formula	method	remark	Ead, free-atom reference (negative for exothermic adsorption) [eV]
Ru monomer on Cu(100) with a quarter of the first-layer atoms replaced by Ta	DFT (PBEsol)	the same calculation in r2SCAN+rVV10 missed its lab check on metal adatoms; the adatom is metastable, as it's lower once it enters or rearranges the surface; the adatom is partly embedded, or the surface buckles under it; the added element's arrangement is assumed	-7.437
isolated Cu adatom on 2 ML of pseudomorphic Au on Ru(0001)	r²SCAN+rVV10	this method missed its lab check on metal adatoms; the added element's arrangement is assumed	-2.893